{"formula": "Fe1 La1 Mn1 Si2", "sg": "I-4m2", "xc": "r²SCAN", "lanthanum electric field gradient (Vzz) [×10²¹ V/m²]": -2.70, "asymmetry parameter η of the La EFG tensor": 0.68, "absolute value of the nuclear quadrupole coupling constant of lanthanum [MHz]": 13.4, "highest zero-field quadrupole resonance frequency of the La nuclei [MHz]": 2.74, "manganese electric field gradient (Vzz) [×10²¹ V/m²]": 0.79, "asymmetry parameter η of the Mn EFG tensor": 0.77}
{"formula": "Au2 Cu4 Ga1", "sg": "Cmmm", "xc": "r²SCAN", "Bader volume averaged over Cu sites [Å^3]": 11.9, "Bader volume averaged over Au sites [Å^3]": 20.1, "Bader volume averaged over Ga sites [Å^3]": 12.1}